First-principles data

crystal & space group & method & result \\
\hline
Hg3Br5F & P-1 & r²SCAN+rVV10 & volume 29.6 Å³ per atom \\
NiMn$_{2}$Se$_{5}$ & Cmcm & r²SCAN+rVV10 & Ni 3d PDOS per atom integrated over occupied states 8.7; occupied Ni 3d band centre relative to E$_{F}$ -2.32 eV; Mn 3d PDOS per atom integrated over occupied states 5.4; occupied Mn 3d band centre relative to E$_{F}$ -3.39 eV; Se 4p PDOS per atom integrated over occupied states 4.5; occupied Se 4p band centre relative to E$_{F}$ -3.30 eV \\
NiOsF$_{6}$ & R$\bar{3}$ & r²SCAN+U shifted to the HSE06 gap & long-wavelength refractive index 1.69; high-frequency dielectric constant 2.85; RI at 589 nm 1.73; long-wavelength birefringence 0.038; 589 nm birefringence 0.054; direct absorption onset at α = 1 μm⁻¹ 2.33 eV \\
LiFeAlF$_{6}$ & P4$_{2}$nm & r²SCAN+U & Fe 3d PDOS per atom integrated over occupied states 6.1; DOS-weighted average of E − E$_{VBM}$ over occupied Fe 3d states -3.22 eV; Al 3p PDOS per atom integrated over occupied states 0.5; DOS-weighted average of E − E$_{VBM}$ over occupied Al 3p states -6.70 eV; F 2p PDOS per atom integrated over occupied states 5.7; DOS-weighted average of E − E$_{VBM}$ over occupied F 2p states -5.38 eV \\